Simulation summary

## In2Ga2AlP5 (space group R3m, #160)
HLE17 results
mean electron mass: 0.12 m_e

## Ca2OTe (space group P4/nmm, #129)
MS-B86bl results
mean electron mass: 0.37 m_e

## Sb3AsO4F4 (space group P1)
r2SCAN+D3(BJ) results
remark: doubtful
mean electron mass: 0.83 m_e

## Pb2Hg2ZnS5 (space group I-4m2, #119)
PBEsol results
mean electron mass: 1.38 m_e

## Be2CdZnSe4 (space group P3m1, #156)
r2SCAN+D3(BJ)-ATM results
mean electron mass: 0.20 m_e

## CaZn4O5 (space group I4/mmm, #139)
PBEsol results
mean electron mass: 0.19 m_e

## RbK3I4Br2Cl2 (space group P1, #1)
r2SCAN results
mean electron mass: 0.93 m_e

## Na2S5 (space group C2/m, #12)
r2SCAN results
remark: doubtful: two programs disagree under PBEsol
mean electron mass: 0.83 m_e